near-interface Si dangling bond with two O and one Si back-bonds at SiO2 on Si(111), 1.4 Å into the amorphous SiO2 from interface 1, total charge 0, reaction: Si• + HCl → Si-Cl + H by RPBE (remark: one path at one site in one model; the released atom ends up bonded, not free; the start was held apart, and is no minimum; the path dips below its start; not checked against measurements) => energy of the initial state relative to the neutral dangling bond alone and HCl in the gas 1.00 eV
adsorbed WCl5 on a fluorinated monoclinic ZrO2 (-111) surface carrying 18.0 F atoms per nm², coverage 0.75 per nm², intact by r²SCAN+rVV10 (remark: not checked against measurements; the surface is metastable, as it has a lower form; a bond of the surface opens) => adsorption energy (negative if bound) -1.03 eV